[ωB97M-V//ωB97X-D3(BJ)] gas-phase dissociation C2HF5⁻ (much stretched) → CF3 + CHF2⁻, parent molecule: pentafluoroethane (remark: not checked against measurements; the ion is at best metastable): fragmentation energy at 0 K = 2.55 eV
[ωB97M-V//ωB97X-D3(BJ)] bond cleavage in isolated TaF3(NH2)⁻ giving TaF3⁻ + NH2 (remark: not checked against measurements): fragmentation energy at 0 K = 4.44 eV
[ωB97M-V//ωB97X-D3(BJ)] gas-phase dissociation Sn(OtBu)3⁺ → Sn(OtBu)2 + OtBu⁺ (rearranged) (remark: not checked against measurements): fragmentation energy at 0 K = 0.43 eV
[ωB97M-V//ωB97X-D3(BJ)] formation of the NCO⁻ fragment ion from gas-phase Ga(NCO)3⁻ by neutral loss of Ga(NCO)2 (remark: not checked against measurements): fragmentation energy at 0 K = 2.82 eV
[ωB97M-V//ωB97X-D3(BJ)] gas-phase dissociation Mo(OMe)4⁺ → Mo(OMe)3⁺ + OCH3 (remark: not checked against measurements; a ground state's spin is unsure): fragmentation energy at 0 K = 3.34 eV
[ωB97M-V//ωB97X-D3(BJ)] the gas-phase dissociation MoClI⁻ → MoI⁻ + Cl (remark: not checked against measurements): fragmentation energy at 0 K = 5.09 eV
[ωB97M-V//ωB97X-D3(BJ)] gas-phase dissociation AlEtCl2⁻ → AlCl2 + C2H5⁻ (remark: not checked against measurements): fragmentation energy at 0 K = 4.38 eV
[ωB97M-V//ωB97X-D3(BJ)] gas-phase dissociation ZrCl3(acac)⁻ → ZrCl2(acac) + Cl⁻, acac: acetylacetonato (remark: not checked against measurements): fragmentation energy at 0 K = 2.42 eV
[ωB97M-V//ωB97X-D3(BJ)] gas-phase dissociation GaMe2(NHtBu)⁺ → GaMe2 + NHtBu⁺ (rearranged) (remark: not checked against measurements): fragmentation energy at 0 K = 0.94 eV
[ωB97M-V//ωB97X-D3(BJ)] the gas-phase dissociation P(NMe2)2⁻ → P(NMe2)⁻ + NMe2 (remark: not checked against measurements): fragmentation energy at 0 K = 2.75 eV
[ωB97M-V//ωB97X-D3(BJ)] gas-phase dissociation CMe⁻ → C + CH3⁻ (remark: not checked against measurements): fragmentation energy at 0 K = 4.20 eV
[ωB97M-V//ωB97X-D3(BJ)] gas-phase fragmentation of TeI3⁺ to I⁺ and neutral TeI2 (remark: not checked against measurements): fragmentation energy at 0 K = 3.47 eV
[ωB97M-V//ωB97X-D3(BJ)] gas-phase dissociation Mo(acac)⁻ → Mo⁻ + acac, acac: acetylacetonato (remark: not checked against measurements; a ground state's spin is unsure; spin-contaminated): fragmentation energy at 0 K = 3.22 eV
[ωB97M-V//ωB97X-D3(BJ)] gas-phase dissociation WO2(OEt)2⁻ → WO2(OEt) + OEt⁻ (remark: not checked against measurements): fragmentation energy at 0 K = 3.95 eV
[ωB97M-V//ωB97X-D3(BJ)] gas-phase dissociation PCl2(NEtMe)⁻ → PCl(NEtMe) + Cl⁻ (remark: not checked against measurements): fragmentation energy at 0 K = 0.74 eV
[ωB97M-V//ωB97X-D3(BJ)] gas-phase dissociation AlMe(Me-amd)⁻ → AlMe + Me-amd⁻, Me-amd: N,N'-dimethylacetamidinato (remark: not checked against measurements): fragmentation energy at 0 K = 1.95 eV